| compound | symmetry | method | formation energy [eV per atom] |
|---|---|---|---|
| Pb2CaS3 | I4/mmm | LDA | -1.28 |
| TiMo2Se6 | C2/m | r2SCAN+rVV10 | -0.83 |
| Zn4Pb4Se7Te | P3m1 | PBEsol | -0.42 |
| Cr2TaHfC4 | R-3m | PET-OMat-S (machine-learned potential) | -0.27 |